Computed values

formula; symmetry; system; theory; remark; result
Au₂Pt; Immm; -; MS1; -; atomic volume 16.1 Å³/atom
CoPdAgIn; Pmmm; -; HSE06 hybrid DFT; -; "density of states within about 0.2 eV of the Fermi energy 0.298 states/eV per atom; spin polarization P close to the Fermi level -1.30 %; max. atomic spin moment ms 2.049 μB"
ordered Ta₀.₅Nb₀.₅PtPd₄; C2/m; +4.5% uniaxial strain along [100], other dimensions held; DFT-LDA; -; density of states within about 0.4 eV of the Fermi energy 0.675 states/eV per atom
La₂SeF₂Cl₂; R3̄m; +2.4% uniaxial strain along [1-100]; PET-MAD-S 1.6+D3(BJ) (machine-learned potential); -; "strain energy per atom 3.671 meV atom⁻¹; σ (uniaxial, tension positive) 2.130 GPa"
Ga₂Al₄Sb₃As₃; Pmm2; -; DFT-LDA; -; atomic volume 25.4 Å³/atom
In4GaAl3As8; P-4m2; -; DFT (PBEsol); without LO-TO splitting; highest-frequency Γ mode without LO–TO splitting 360 cm-1
BaAl2O4; C2; -2.4% uniaxial strain along [001]; DFT (PBEsol); -; "strain energy per atom 2.857 meV atom⁻¹; σ (uniaxial, tension positive) -2.538 GPa"
ZrNbW₂C₂; Pm; -; SevenNet-0 (machine-learned potential); -; atomic volume 14.0 Å³/atom
Cu₂HfTe₃; P2₁/m; -; r2SCAN meta-GGA; -; wavenumber of the lowest-lying optical phonon at the Brillouin zone centre (negative if imaginary) 23.96 cm-1
zirconium orthogermanate (ZrGeO₄); Cmmm; -; WC; -; calculated energy band gap 1.33 eV
MgZrAu2; P63/mmc; -; PET-MAD-S 1.6 (machine-learned potential); -; atomic volume 19.3 Å³/atom
K₂CdPbO₄; P2/m; -; DFT-LDA; -; atomic volume 14.6 Å³/atom
CaPtCu₂; R3m; on the lattice of CaNiCu2; r2SCAN meta-GGA; -; "density of states within about 0.2 eV of the Fermi energy 0.373 states/eV per atom; mean carrier speed at the Fermi energy 6.184 10⁵ m/s"
Mg₂AlBiO₆; R3; -; r2SCAN meta-GGA; -; CBM effective mass 0.43 m_e
Zr2TaSiC4; P3m1; +1.5% biaxial strain in the (11-20) plane; DFT (PBEsol); -; "density of states within about 0.2 eV of the Fermi energy 0.394 states/eV per atom; strain energy per atom 5.929 meV atom⁻¹; avg. in-plane stress (+ = tension) 4.500 GPa"
Pb₃BeN₂O; P4/mmm; -; TPSS; doubtful: it includes the strain energy of another functional's geometry; ΔHf -0.02 eV/atom
Ag2ZnSnS4; I-4; -; r2SCAN+D3(BJ)-ATM; doubtful; static relative permittivity 9.5
ordered Ga₀.₅Al₁.₅AsBi; P3m1; -; PET-MAD-S 1.6 (machine-learned potential); -; ΔHf -0.19 eV/atom
YHf₂N₃; P3̄m1; -; mBEEF; -; ΔHf -1.88 eV/atom
FrKF2; R-3m; -3.6% biaxial strain in the (0001) plane; r2SCAN meta-GGA; without LO-TO splitting; highest-frequency Γ mode without LO–TO splitting 259 cm-1
In₅N₃P₂; R3m; -; PET-MAD-S 1.6 (machine-learned potential); -; incompressibility 97 GPa
Cs2CaI4; I4/mmm; -; HSE06 hybrid DFT; -; calculated energy band gap 4.78 eV
rocksalt hafnium(IV) carbide; -; +3% biaxial strain in the (111) plane; GW (G₀W₀@PBE); -; calculated energy band gap 0.00 eV
ordered Mg₀.₅Zn₀.₅S₀.₅Se₀.₅; R3m; -; r2SCAN meta-GGA; -; static relative permittivity 7.9
Ca₃AuSn₂; P4/mmm; -; r2SCAN meta-GGA; -; "density of states within about 0.2 eV of the Fermi energy 0.438 states/eV per atom; direction-averaged Drude plasma frequency 5.482 eV; Drude ħω_p (ab-plane component) 6.372 eV; ħω_p,c 2.996 eV; ρ0λ averaged over transport directions 15.08 10⁻¹⁶ Ω m²; bulk resistivity × MFP, basal plane 11.62 10⁻¹⁶ Ω m²"
ScSn3C3N; Pm; on the lattice of GaSn3C3N; r2SCAN meta-GGA; -; calculated lowest direct bandgap 1.980 eV
RuAl₇; P1̄; -; DFT-LDA; -; density of states within about 0.2 eV of the Fermi energy 0.456 states/eV per atom
In₃BSbAs₃; Amm2; -; optPBE-vdW; without LO-TO splitting; highest-frequency Γ mode without LO–TO splitting 474 cm-1
ZrNbMoPd; F4̄3m; -; DFT (PBEsol); -; atomic volume 17.0 Å³/atom
FeRuPt₂; P4/mmm; -; BEEF-vdW; -; atomic volume 14.6 Å³/atom
Cd₅ZnTe₆; P3m1; -; r2SCAN meta-GGA; -; "theoretical density 5.649 g/cm3; mean nearest-neighbour distance 2.790 angstrom; cell parameter a 4.582 angstrom; c lattice constant 22.52 angstrom; average distance from the Te site to its 4 nearest neighbors 2.810 angstrom"
HfNb₂TaC₄; Pmmm; -; r2SCAN meta-GGA; -; intrinsic resistivity at 300 K 28.6 micro-ohm cm